AlIn2NP2 (No. 8) / PET-OMat-S (machine-learned potential) / ΔE_f -0.31 eV per atom
BaAu4ZnIn (I-4m2) / LDA / ΔE_f -0.42 eV per atom
Li2SSnTe2 (No. 156) / PET-OMAD-S (machine-learned potential) / ΔE_f -0.59 eV per atom
Cu2Ir (No. 63) / r²SCAN / ΔE_f 0.14 eV per atom
Al3RhRu2 (No. 123) / r²SCAN-L / ΔE_f -0.83 eV per atom
Fe6GeSi2Sn3 (No. 71) / HSE / ΔE_f 0.74 eV per atom
Se4SnZn3 (No. 121) / r²SCAN / ΔE_f -0.59 eV per atom
Be2P2Sr (No. 139) / HSE / ΔE_f -0.80 eV per atom
Al2AsBP2 (No. 119) / PET-OMat-S (machine-learned potential) / ΔE_f -0.25 eV per atom
AgHg2Mg2Zn (No. 12) / PBEsol+D3 (remark: doubtful: it includes the strain energy of another functional's geometry) / ΔE_f -0.14 eV per atom
AlAs2Ga2P (No. 119) / GGA-PBEsol / ΔE_f -0.38 eV per atom
CNb2Si2Sr (No. 123) / LAK / ΔE_f -0.44 eV per atom
Cu2Mg3Sn (No. 123) / r²SCAN+SOC / ΔE_f -0.06 eV per atom
CsLiTe2Zn (No. 156) / optB86b-vdW / ΔE_f -0.84 eV per atom
PbSi3Ge8 (P1) / PET-OMat-S (machine-learned potential) / ΔE_f 0.09 eV per atom
TaTiNbAu (P4mm) / GGA-PBEsol / ΔE_f -0.18 eV per atom